1. Ti3Al5 [Pmmm, orthorhombic]: MACE-MPA-0 (machine-learned potential) formation energy -0.4 eV atom⁻¹
2. TlGa3AlAs5 [R3m, rhombohedral]: WC (remark: doubtful: it includes the strain energy of another functional's geometry) formation energy -0.2 eV atom⁻¹
3. Fe2CrO4 [Imma]: vdW-DF-cx formation energy -1.6 eV atom⁻¹
4. TiGe [R-3m, rhombohedral]: DFT (PBEsol) formation energy -0.4 eV atom⁻¹
5. Mg10TlCd [C2, monoclinic]: revTPSS (remark: doubtful: it includes the strain energy of another functional's geometry) formation energy 0.0 eV atom⁻¹
6. HfZrO4 [Pmmn, orthorhombic]: DFT-LDA (remark: doubtful: it includes the strain energy of another functional's geometry) formation energy -3.8 eV atom⁻¹
7. HfZrNb2S8 [P2/m]: BLYP (remark: doubtful: it includes the strain energy of another functional's geometry) formation energy -0.9 eV atom⁻¹
8. Pb3AsPO8 [R3m, rhombohedral]: vdW-DF-cx (remark: doubtful: it includes the strain energy of another functional's geometry) formation energy -1.6 eV atom⁻¹